rev-vdW-DF2 on r2SCAN+rVV10 geometries run on organosilicate glass (SiCOH) in porous form (methyl:Si = 2:3, cell formula Si27C18O45H54), one Ne atom (remark: not checked against measurements; the glass is a bond-switching model; in some cells what the saddle joins is unconfirmed, or a lower path may be missing, or the top is approximate, as no saddle converged) finished: median permeation activation energy EP (5 cells, maximum along the most favorable pathway through the glass, measured from the free gas) = -0.04 eV, median of ETS − E_min for diffusion over 5 cells (TS: highest point of the easiest path through the glass, min: lowest-energy site) = 0.03 eV
r2SCAN on r2SCAN+rVV10 geometries run on SiO2 glass, one NO molecule, at one cell's bottleneck, in a ring of 7 Si and 7 O atoms, centred 2.22 Å from the nearest atom of the undisturbed glass, closest contact N to O 2.51 Å (remark: not checked against measurements; a learned potential made the glass; the search can miss sites where the gas takes an electron or reacts) finished: activation energy for permeation, from the gas phase to the top of the easiest path through the glass = 0.72 eV, overall diffusion barrier along the optimal minimum-energy path (MEP) through the glass, referenced to the lowest-energy site = 0.85 eV
rev-vdW-DF2 on r2SCAN+rVV10 geometries run on amorphous Zr2Al2O7, one He atom, at one cell's bottleneck, in a ring of 2 Al, 2 Zr and 4 O atoms, centred 1.61 Å from the nearest atom of the undisturbed glass, closest contact He to O 2.04 Å (remark: not checked against measurements; a learned potential made the glass; bonds of the glass change) finished: activation energy for permeation, from the gas phase to the top of the easiest path through the glass = 2.15 eV, overall diffusion barrier along the optimal minimum-energy path (MEP) through the glass, referenced to the lowest-energy site = 2.00 eV
PBE0-D3(BJ) on r2SCAN+rVV10 geometries run on hydrogenated amorphous silicon, with 10% H (modelled as H12Si108), one Ar atom, at one cell's bottleneck, in a ring of 11 Si atoms, centred 1.8 Å from the nearest atom of the undisturbed glass, closest contact Ar to H 2.40 Å (remark: not checked against measurements; a learned potential made the glass; bonds of the glass change) finished: activation energy for permeation, from the gas phase to the top of the easiest path through the glass = 3.88 eV, overall diffusion barrier along the optimal minimum-energy path (MEP) through the glass, referenced to the lowest-energy site = 4.09 eV
r2SCAN+rVV10 run on Si42C10O64 model of amorphous silicon oxycarbide containing 9 at.% carbon and no hydrogen, one N2 molecule, at one cell's bottleneck, in a ring of 6 Si, 1 C and 5 O atoms, centred 1.73 Å from the nearest atom of the undisturbed glass, closest contact N to O 2.29 Å (remark: not checked against measurements; the glass is a bond-switching model; for the intact gas, which may also react with the glass) finished: activation energy for permeation, from the gas phase to the top of the easiest path through the glass = 2.81 eV, overall diffusion barrier along the optimal minimum-energy path (MEP) through the glass, referenced to the lowest-energy site = 3.12 eV, ZPE correction to the permeation barrier = 0.07 eV
PBE0-D3(BJ) on r2SCAN+rVV10 geometries run on borophosphosilicate glass with three B and two P to 14 Si (modelled as Si28B6P4O75), one H2O molecule, at one cell's bottleneck, in a ring of 6 Si, 3 B, 1 P and 10 O atoms, centred 1.98 Å from the nearest atom of the undisturbed glass, closest contact H to O 1.77 Å (remark: not checked against measurements; the glass is a bond-switching model) finished: activation energy for permeation, from the gas phase to the top of the easiest path through the glass = 0.22 eV, overall diffusion barrier along the optimal minimum-energy path (MEP) through the glass, referenced to the lowest-energy site = 0.92 eV
rev-vdW-DF2 on r2SCAN+rVV10 geometries run on Si32P4O74 supercell representing PSG with Si/P = 8, one HCl molecule, at one cell's bottleneck, in a ring of 8 Si, 2 P and 10 O atoms, centred 2.03 Å from the nearest atom of the undisturbed glass, closest contact H to O 1.36 Å (remark: not checked against measurements; the glass is a bond-switching model; for the intact gas, which may also react with the glass) finished: activation energy for permeation, from the gas phase to the top of the easiest path through the glass = 0.69 eV, overall diffusion barrier along the optimal minimum-energy path (MEP) through the glass, referenced to the lowest-energy site = 1.15 eV
PBE0-D3(BJ) on r2SCAN+rVV10 geometries run on TiO2 glass, one Ne atom, at one cell's bottleneck, in a ring of 5 Ti and 5 O atoms, centred 1.34 Å from the nearest atom of the undisturbed glass, closest contact Ne to O 2.27 Å (remark: not checked against measurements; a learned potential made the glass; bonds of the glass change; the top is approximate, as no saddle converged) finished: activation energy for permeation, from the gas phase to the top of the easiest path through the glass = 2.11 eV, overall diffusion barrier along the optimal minimum-energy path (MEP) through the glass, referenced to the lowest-energy site = 1.81 eV
r2SCAN+rVV10 run on hydrogen-containing amorphous carbon (36 at.% H, cell formula C96H54), one CO molecule, at one cell's bottleneck, in a ring of 23 C atoms, centred 1.57 Å from the nearest atom of the undisturbed glass, closest contact O to H 2.06 Å (remark: not checked against measurements; the glass is a bond-switching model; for the intact gas, which may also react with the glass) finished: activation energy for permeation, from the gas phase to the top of the easiest path through the glass = 1.65 eV, overall diffusion barrier along the optimal minimum-energy path (MEP) through the glass, referenced to the lowest-energy site = 1.52 eV, ZPE correction to the permeation barrier = 0.06 eV
r2SCAN+rVV10 run on Si2N2O glass, one H2O molecule, at one cell's bottleneck, in a ring of 7 Si, 6 N and 1 O atoms, centred 0.96 Å from the nearest atom of the undisturbed glass, closest contact H to O 1.38 Å (remark: not checked against measurements; a learned potential made the glass; for the intact gas, which may also react with the glass) finished: activation energy for permeation, from the gas phase to the top of the easiest path through the glass = 2.70 eV, overall diffusion barrier along the optimal minimum-energy path (MEP) through the glass, referenced to the lowest-energy site = 3.14 eV, ZPE correction to the permeation barrier = 0.12 eV
rev-vdW-DF2 on r2SCAN+rVV10 geometries run on methyl-terminated OSG (SiCOH) with Me/Si ≈ 0.33 (Si30C10O55H30 cell), one NO molecule (remark: not checked against measurements; the glass is a bond-switching model; the search can miss sites where the gas takes an electron or reacts; in some cells the gas only turns or shifts at the saddle, or the top is approximate, as no saddle converged, or the barrier is only a lower bound for its path) finished: median permeation activation energy EP (5 cells, maximum along the most favorable pathway through the glass, measured from the free gas) = 0.38 eV
r2SCAN on r2SCAN+rVV10 geometries run on amorphous SiO2 (OH/Si = 1/6, modeled as Si36O75H6), one N2 molecule, at one cell's bottleneck, in a ring of 7 Si and 7 O atoms, centred 2.01 Å from the nearest atom of the undisturbed glass, closest contact N to O 2.50 Å (remark: not checked against measurements; the glass is a bond-switching model) finished: activation energy for permeation, from the gas phase to the top of the easiest path through the glass = 1.37 eV, overall diffusion barrier along the optimal minimum-energy path (MEP) through the glass, referenced to the lowest-energy site = 1.39 eV